Computed values

strontium zinc niobate (P$\bar{3}$m1); r²SCAN; ρ: 5.63 g cm⁻³; E$_{hull}$ (compound itself excluded from the hull): -6 meV/atom; E$_{coh}$: 6.02 eV per atom [lab value: density 5.667 g/cm³ (1:2 ordered hexagonal perovskite, theoretical density from lattice parameters)]
lanthanum rhodium germanide LaRhGe$_{3}$ (I4mm), (101) slab; r²SCAN; surface energy σ: 1.2 J/m2
Ca$_{3}$Ga$_{2}$Si$_{3}$O$_{12}$ (Ia$\bar{3}$d); r²SCAN; shear elastic modulus: 94 GPa; Young's modulus of elasticity: 236 GPa
hafnium zirconium nitride Hf$_{12}$ZrN$_{7}$ (R$\bar{3}$); r²SCAN; enthalpy of formation: -1.3 eV per atom
Zr$_{5}$Si$_{2}$Bi$_{2}$ (Cmce); r²SCAN; atomic volume: 22 A^3/atom
(110)-oriented beta-silver orthovanadate surface; r²SCAN (remark: on (110), with the saddle 0.06 eV below the gas); dissociative adsorption barrier of gas-phase H$_{2}$ (r2SCAN): 0 eV
(001)-oriented CuIn$_{3}$P$_{2}$Te$_{2}$ surface (P$\bar{4}$m2); r2SCAN+rVV10; surface energy σ: 0.4 J/m2
barium strontium oxide Ba$_{5}$SrO$_{6}$ (C2/m); r2SCAN+rVV10; ρ: 5.93 g cm⁻³; E$_{hull}$ (compound itself excluded from the hull): 12 meV/atom; E$_{coh}$: 5.37 eV per atom
Sr$_{3}$Pt$_{2}$ intermetallic (R$\bar{3}$), (10$\bar{1}$1) slab; r2SCAN+rVV10; E$_{vac}$ − E$_{F}$: 2.8 eV
potassium tellurate(VI) (I4/mmm); r²SCAN; net spin moment: 0.0 μB/atom
CuInTe2 (I-42d), (110) surface; HSE06, as a correction to r2SCAN+rVV10; ionization energy (HSE06): 5.15 eV; EA (HSE06, most stable surface): 3.94 eV
silver cadmium indium sulfide AgCd$_{2}$InS$_{4}$ (Pmn2$_{1}$); r2SCAN+rVV10; ρ: 4.85 g cm⁻³; E$_{hull}$ (compound itself excluded from the hull): 4 meV/atom; E$_{coh}$: 3.25 eV per atom
zinc beryllium selenide Zn$_{3}$BeSe$_{4}$ (P$\bar{4}$3m), Be-site Cu (Cu$_{Be}$); the study of a defect (r2SCAN, against HSE06's band edges, with one trapped carrier's self-interaction removed); defect formation energy for a midgap Fermi level, minimized over the allowed atomic chemical potentials: -0.16 eV
Sc$_{5}$TlGa$_{2}$ intermetallic (I4/mcm), (102) slab; r²SCAN; E$_{vac}$ − E$_{F}$: 3.8 eV
pre-perovskite PbTiO3 (I4/m), neutral O vacancy; r²SCAN; ΔM$_{tot}$ per vacancy: 0.00 μB
Mg2ZnS3 (Cmc21); r2SCAN+rVV10 (remark: no self-trapped carrier was found); self-trapping energy E$_{ST}$ of a hole: 0.00 eV
In3GaP4 (P-43m), Cd on Ga's site; a hydrogen-like model (on r2SCAN's band mass) (remark: a hydrogen-like estimate); acceptor CTL w.r.t. VBM: 0.05 eV; deepest defect transition level, from the nearer of the VBM and CBM: 0.05 eV
Ba$_{8}$CrZn$_{7}$As$_{8}$F$_{8}$ (I$\bar{4}$m2); r2SCANh; net spin moment: 0.1 μB/atom
thulium hafnium nitride Tm$_{3}$HfN$_{4}$ (Cmmm), (010) slab; r²SCAN; surface energy σ: 1.4 J/m2
calcium yttrium aluminate (Cmcm); r²SCAN; K$_{0}$: 178 GPa
SrIn$_{2}$Se$_{2}$S$_{2}$ (Cccm), start: r²SCAN; GW (G0W0 from r2SCAN); calculated electronic band gap: 3.4 eV
Mn3Pd5Sn2 (R-3m); r²SCAN; net spin moment: 0.0 μB/atom
yttrium nickel scandium fluoride Y$_{7}$Ni$_{4}$ScF$_{32}$ (Cm); r2SCAN+U; ρ: 4.46 g cm⁻³; E$_{hull}$ (compound itself excluded from the hull): 53 meV/atom
(100)-oriented Sc$_{3}$BO$_{6}$ surface (Pnma); r2SCAN+rVV10; surface energy σ: 1.7 J/m2